Simulation summary

At the DFT (r2SCAN) level, monoclinic AlTm<sub>3</sub>O<sub>6</sub> in P2<sub>1</sub>/c (remark: 4f moments left out) shows a net spin moment of 0.00 Bohr magnetons per atom.
According to r2SCAN+rVV10, hexagonal Ge<sub>2</sub>WN<sub>4</sub> in P6<sub>3</sub>/mmc has a net spin moment of 0.00 Bohr magnetons per atom.
According to r2SCAN+rVV10, trigonal ReCu<sub>2</sub>Cl<sub>6</sub> in P321 has a net spin moment of 0.00 Bohr magnetons per atom.
At the r2SCAN+rVV10 level, Mg2PN3 in Cmc21 shows a net spin moment of 0.00 Bohr magnetons per atom.
According to r2SCAN+rVV10, tetragonal Zn<sub>2</sub>Cd<sub>2</sub>MgSe<sub>5</sub> in I-4m2 has a net spin moment of 0.00 Bohr magnetons per atom.
At the r2SCAN+rVV10 level, V16Mo16O87Se in R3m shows a net spin moment of 0.00 Bohr magnetons per atom.
At the r2SCAN+rVV10 level, cubic TaNa<sub>3</sub>Se<sub>4</sub> in I-43m shows a net spin moment of 0.00 Bohr magnetons per atom.
According to r2SCAN+rVV10, tetragonal Na<sub>4</sub>O<sub>3</sub>H<sub>2</sub> in I4/mmm has a net spin moment of 0.00 Bohr magnetons per atom.
According to DFT (r2SCAN), ZnAl12 in R-3 has a net spin moment of 0.00 Bohr magnetons per atom.
At the DFT (r2SCAN) level, orthorhombic BeY<sub>2</sub>S<sub>4</sub> in Pnma shows a net spin moment of 0.00 Bohr magnetons per atom.
According to DFT (r2SCAN), orthorhombic NbB in Pnma has a net spin moment of 0.00 Bohr magnetons per atom.
At the hybrid DFT (HSE06) level, Ba2ZnUO6 in Fm-3m shows a net spin moment of 0.00 Bohr magnetons per atom.
At the DFT (r2SCAN) level, tetragonal SnCa<sub>8</sub> in I4/mmm shows a net spin moment of 0.00 Bohr magnetons per atom.
According to DFT (r2SCAN), tetragonal Ga<sub>10</sub>Zn<sub>4</sub>Mo<sub>5</sub>Mg in I4/m has a net spin moment of 0.00 Bohr magnetons per atom.
According to DFT (r2SCAN), trigonal VLi<sub>2</sub>S<sub>2</sub> in P-3m1 has a net spin moment of 0.00 Bohr magnetons per atom.
At the r2SCAN+U+rVV10 level, tetragonal CuLiO<sub>2</sub> in I4<sub>1</sub>/amd shows a net spin moment of 0.00 Bohr magnetons per atom.
According to DFT (r2SCAN), monoclinic TiGa<sub>4</sub>InSc<sub>3</sub>ZnO<sub>15</sub> in P2<sub>1</sub> has a net spin moment of 0.00 Bohr magnetons per atom.
According to DFT (r2SCAN), ZnNi2In2Rh2SnO12 in R3 has a net spin moment of 0.10 Bohr magnetons per atom.
According to DFT (r2SCAN), rhombohedral Zn<sub>2</sub>Hf<sub>3</sub>C<sub>2</sub> in R-3m has a net spin moment of 0.00 Bohr magnetons per atom.
According to hybrid DFT (HSE06), orthorhombic Be<sub>2</sub>SeS in Pmn2<sub>1</sub> has a net spin moment of 0.00 Bohr magnetons per atom.
According to DFT (r2SCAN), orthorhombic CrAsO<sub>4</sub> in Cmcm has a net spin moment of 0.00 Bohr magnetons per atom.
According to DFT (r2SCAN), rhombohedral TiPt<sub>3</sub>Ca<sub>4</sub>O<sub>12</sub> in R-3 has a net spin moment of 0.00 Bohr magnetons per atom.
At the DFT (r2SCAN) level, monoclinic Ta<sub>5</sub>N<sub>6</sub> in C2/m shows a net spin moment of 0.00 Bohr magnetons per atom.
At the HSE06+D3 level, InBr in Cmcm shows a net spin moment of 0.00 Bohr magnetons per atom.